## Ti3Nb2Cu [P4/mmm]
HSE results
electronic density of states near the Fermi level (within about 0.2 eV): 1.123 states/eV per atom

## Cu3Al5 [Fmm2], at the lattice parameters of Ag3Al5
LAK results
electronic density of states near the Fermi level (within about 0.2 eV): 0.367 states/eV per atom

## Sc3FeRh2 [P4/mmm]
GGA-PBEsol results
mean atomic volume: 15.6 Å^3/atom

## Zr2TaRu6Zn3 [Cmmm]
HSE results
mean atomic volume: 15.0 Å^3/atom

## ordered Mg0.5Cd0.5SiSb0.5P1.5 [P1]
GGA-PBEsol results
vL (polycrystal): 5.422 km/s
transverse acoustic velocity vT in polycrystalline form: 2.878 km/s
θD^el: 338.2 K

## In3AlAs4 [Pmm2]
evGW@r2SCAN results
calculated Eg^dir: 0.841 eV

## ScInSb2S6 [R3m], -1.5% equibiaxial strain in (0001)
rVV10 results
mean atomic volume: 23.4 Å^3/atom

## Ca4Po3S [Pm-3m]
r²SCAN results
mean atomic volume: 32.2 Å^3/atom